First-principles data

compound & symmetry & method & result \\
\hline
Pd4Sn7Bi & P-43m & DFT-PBEsol & direction-averaged CLTE (PBEsol, full QHA, T = 300 K) 15.5 ppm/K; absolute ratio of negative- to positive-Grüneisen mode contributions to thermal expansion at 300 K (PBEsol) 0.0 % \\
Fe2MoO6 & I4122 & DFT-PBE & theoretical direct gap E$_g$^dir 0.90 eV \\
V$_4$SeS$_3$ & Pmm2 & DFT-r2SCAN & E$_f$ -1.24 eV atom⁻¹ \\
Ni4N & Pm-3m & DFT-r2SCAN & E$_f$ 0.09 eV atom⁻¹ \\
PuB$_6$ & Pm$\bar{3}$m & DFT-r2SCAN & magnetic moment per atom 0.00 μB per atom \\
PdIn4Br4 & P-43m & optB86b-vdW & magnetic moment per atom 0.00 μB per atom \\
BeMnTa & Amm2 & DFT-r2SCAN & mean atomic volume 12.7 Å^3/atom \\
CsSi$_2$O$_3$N & Imma & r2SCAN+rVV10 & K$_0$ 78 GPa \\
ZnTi$_2$H$_2$ & I4/mmm & r2SCAN+D3 & E$_f$ -0.41 eV atom⁻¹ \\
stannite ZnCu$_2$SiS$_4$ & - & HSEsol & magnetic moment per atom 0.00 μB per atom \\
GaBaGe$_5$ & I$\bar{4}$m2 & DFT-r2SCAN & magnetic moment per atom 0.00 μB per atom \\
NiCs$_2$Sb$_2$ & Ibam & DFT-r2SCAN & E$_f$ -0.33 eV atom⁻¹ \\